Q: What does HSE06 hybrid DFT give for V2MoS6 in P-1 (remark: doubtful: it includes the strain energy of another functional's geometry)?
A: The ΔE<sub>f</sub> is -0.9 eV/atom.

Task: estimate the r2SCAN meta-GGA result for Mg2GaAl2 in P2/m.
Answer: calculated band gap 0.0 eV

Q: What does HSEsol+SOC give for Fr2ZnCdAs2 in P-6m2 (+0.5% biaxial strain in the (0001) plane) (remark: doubtful: so small a gap may close between the k-points)?
A: The calculated band gap is 0.1 eV.

Task: estimate the DFT-LDA result for trigonal Fe<sub>2</sub>Ga<sub>2</sub>O<sub>5</sub> in P-3m1 (opposite spins on successive (11-20) layers) (remark: doubtful: it includes the strain energy of another functional's geometry).
Answer: energy relative to the ferromagnetically initialized state 163.8 meV per Fe atom